Calculated properties

We ran r2SCAN on monoclinic LaPuH₅ (Cc, monoclinic) and found that its distance between the nearest plutonium and hydrogen atoms is 2.28 Å, its shortest H–H bond length is 2.31 Å and its distance between the nearest lanthanum and hydrogen atoms is 2.36 Å.
When tetragonal CrPt₂Zn (I4/mmm, tetragonal) is calculated with r2SCAN, the G is 90.3 GPa, the tensile modulus is 235 GPa, the lateral contraction ratio ν is 0.30, the ρ_calc is 14.7 g/cm³, the incompressibility K is 196 GPa and the universal anisotropy factor AU is 0.55.
We ran r2SCAN on rhombohedral Sr₂Au₁₂Zn₅ (R-3m, rhombohedral) and found that its interband contribution to ε2 at 3 eV is 5.1 and its interband contribution to ε2 at 5 eV is 5.1.
When monoclinic Ag₂CuPtO₄ (P2/m, monoclinic) is calculated with r2SCAN+U, the net spin moment is 0.00 μB per atom.
We ran r2SCAN on monoclinic Rb₃La₂InO₆ (C2/m, monoclinic) and found that its distance between the nearest indium and oxygen atoms is 2.28 Å, its distance between the nearest lanthanum and oxygen atoms is 2.45 Å and its distance between the nearest rubidium and oxygen atoms is 2.87 Å.
When Er2Ni2In (Cmmm) is calculated with r2SCAN, the unscreened Drude ħω_p is 4.58 eV, the minimum unscreened plasma energy over polarizations is 2.80 eV, the energy of the lowest plasmon mode is 12.80 eV, the quasi-static Q_LSPR (−ε1/ε2) at 633 nm is 0.39, the percentage of solar radiation absorbed by an opaque slab is 40 % and the VLT (10 nm film) is 31 %.
We ran r2SCAN on rhombohedral ordered Zr₀.₇₅Ti₀.₂₅Al₂ (R3m, rhombohedral) and found that its principal component of the electric field gradient at the titanium site is -0.22 ×10²¹ V/m², its Ti quadrupolar asymmetry parameter ηQ is 0.00, its Ti quadrupolar coupling constant CQ (absolute value) is 1.33 MHz and its highest NQR transition frequency for Ti is 0.285 MHz.
When monoclinic Eu₂Pt₂In (C2/c, monoclinic) is calculated with r2SCAN, the DOS at EF is 0.65 per eV per atom.
When rhombohedral ordered Mg₀.₂₅Zn₀.₇₅CO₃ (R-3, rhombohedral) is calculated with r2SCAN, the me* (∥ ab) is 0.59 m₀ and the effective electron mass in the c direction is 3.0 m₀.
We ran r2SCAN on CaCoGe2 (Cmcm) and found that its Co quadrupolar coupling constant CQ (absolute value) is 4.03 MHz and its highest NQR transition frequency for Co is 0.805 MHz.
When tetragonal LaPrO₂Te (I4mm, tetragonal) is calculated with HSE06 (remark: 4f levels left out), the calculated smallest valence-to-conduction band separation at the same k-point is 3.00 eV, the calculated band gap with SOC is 2.39 eV and the calculated minimum vertical band gap in the presence of SOC is 2.74 eV.
We ran r2SCAN on tetragonal NiRh₅Pt₄ (P4/mmm, tetragonal) and found that its density of states at the Fermi energy including spin-orbit interaction is 1.38 per eV per atom and its cohesion energy calculated with SO coupling is 5.16 eV/atom.
We ran r2SCAN on BaLa2Ag (P4mm) and found that its energy width ΔE of the hyperbolic window is 0.00 eV and its average imaginary part of the interband relative permittivity (800–2500 nm) is 38.
When tetragonal Nb₈In (I4/mmm, tetragonal) is calculated with r2SCAN, the unscreened Drude ħω_p is 4.47 eV, the minimum unscreened plasma energy over polarizations is 3.47 eV, the energy of the lowest plasmon mode is 11.20 eV, the quasi-static Q_LSPR (−ε1/ε2) at 633 nm is 0.33, the percentage of solar radiation absorbed by an opaque slab is 34 % and the VLT (10 nm film) is 20 %.
When monoclinic CsCoZrSe₃ (P2₁/m, monoclinic) is calculated with r2SCAN+rVV10, the Co quadrupolar coupling constant CQ (absolute value) is 25.5 MHz, the highest NQR transition frequency for Co is 5.46 MHz, the principal component of the electric field gradient at the zirconium site is -2.22 ×10²¹ V/m², the Zr quadrupolar asymmetry parameter ηQ is 0.37, the Zr quadrupolar coupling constant CQ (absolute value) is 9.46 MHz and the highest NQR transition frequency for Zr is 2.77 MHz.
When La3Fe (P-1) is calculated with r2SCAN, the intensity reflection coefficient at 450 nm is 56 %, the intensity reflection coefficient at 550 nm is 56 %, the intensity reflection coefficient at 633 nm is 56 % and the intensity reflection coefficient at 650 nm is 56 %.
When tetragonal HoNi₄P₂ (P4₂/mnm, tetragonal) is calculated with r2SCAN, the average Bader volume of Ho is 13.8 Å3, the average Bader volume of Ni is 11.1 Å3 and the average Bader volume of P is 15.0 Å3.
When Sr6AsP2N (P21/c) is calculated with r2SCAN+rVV10, the pressure derivative of the band gap is 32.4 meV/GPa, the calculated change in band gap per unit volumetric strain is -1.39 eV, the calculated aV (lowest direct gap) is -1.78 eV and the incompressibility K is 42.9 GPa.
We ran r2SCAN+rVV10 shifted to the HSE06 gap on rhombohedral CaS₂O₆ (R3, rhombohedral) and found that its energy at which direct absorption first reaches 1 per micrometre is 7.44 eV, its calculated onset–gap separation (E_onset − E_gap) is 0.27 eV, its energy at which direct absorption first reaches 10 per micrometre is 7.58 eV, its direct optical absorption coefficient α at λ = 589 nm is 0.00 per μm and its maximum theoretical PV efficiency for a 0.5-micrometer-thick absorber (direct absorption only) is 0.0 %.
We ran r2SCAN on CaAs2 (Cmcm) and found that its shortest As–As bond length is 2.52 Å and its distance between the nearest calcium and arsenic atoms is 3.03 Å.
When orthorhombic Mn₃Pd₂Pt₃ (Cmmm, orthorhombic) is calculated with r2SCAN, the bulk resistivity times mean free path along the axis where the product is largest is 15.6 ×10⁻¹⁶ Ω m² and the degree of spin polarization of the current is 21 %.
When triclinic SrV₁₃O₁₈ (P1, triclinic) is calculated with r2SCAN+U, the hole eff. mass (23° from c) is 6.2 m₀ and the hole effective mass at 2° from the b axis is 32 m₀.
We ran HSE06 on SrCaAs2 (P-62m) and found that its calculated smallest valence-to-conduction band separation at the same k-point is 1.53 eV, its calculated band gap with SOC is 0.25 eV and its calculated minimum vertical band gap in the presence of SOC is 1.46 eV.
We ran r2SCAN+rVV10 on monoclinic SrTcBr₆ (C2/m, monoclinic) and found that its hole effective mass along the b axis is 2.2 m₀, its mh* at 2° from [10−1] is 2.2 m₀ and its mh* at 7° from [101] is 3.7 m₀.
When orthorhombic CaCrO₄ (Cmcm, orthorhombic) is calculated with r2SCAN, the Pugh ratio (K/G) is 1.97, the longitudinal sound velocity is 5.19 km/s, the transverse elastic wave velocity vt is 2.85 km/s, the average elastic wave velocity vm is 3.18 km/s, the Debye temp. is 382 K and the minimum lattice thermal conductivity κ_min is 0.99 W/m-K.
When tetragonal CuAu₆Zn (P4/mmm, tetragonal) is calculated with r2SCAN (remark: metallic, and in good metals electrons carry most of the heat), the Pugh ratio (K/G) is 7.41, the longitudinal sound velocity is 3.29 km/s, the transverse elastic wave velocity vt is 1.11 km/s, the average elastic wave velocity vm is 1.26 km/s, the Debye temp. is 148 K and the minimum lattice thermal conductivity κ_min is 0.48 W/m-K.
We ran r2SCAN+rVV10 on RbAg2TeBr8 (P-1) and found that its net spin moment is 0.00 μB per atom.
When monoclinic CaCF (C2/m, monoclinic) is calculated with r2SCAN, the principal component of the electric field gradient at the fluorine site is -0.74 ×10²¹ V/m² and the F quadrupolar asymmetry parameter ηQ is 0.29.
We ran r2SCAN on triclinic Ag₇NbS₆ (P1, triclinic) and found that its average Bader volume of Ag is 19.5 Å3, its average Bader volume of Nb is 13.4 Å3 and its average Bader volume of S is 24.9 Å3.
We ran r2SCAN on orthorhombic RbTaV₂O₈ (Pnma, orthorhombic) and found that its 4p orbital population per Rb atom (occupied states) is 6.0, its occupied Rb 4p band centre relative to the VBM is -8.07 eV, its 5d orbital population per Ta atom (occupied states) is 2.3, its occupied Ta 5d band centre relative to the VBM is -3.62 eV, its 3d orbital population per V atom (occupied states) is 2.9 and its occupied V 3d band centre relative to the VBM is -2.84 eV.
When trigonal Mg₇PtGe₂ (P3m1, trigonal) is calculated with r2SCAN, the calculated band gap with SOC is 0.00 eV.
When orthorhombic CaYCuSi₃ (Fmmm, orthorhombic) is calculated with r2SCAN, the principal component of the electric field gradient at the copper site is 3.18 ×10²¹ V/m², the Cu quadrupolar asymmetry parameter ηQ is 0.13, the Cu quadrupolar coupling constant CQ (absolute value) is 16.9 MHz and the highest NQR transition frequency for Cu is 8.49 MHz.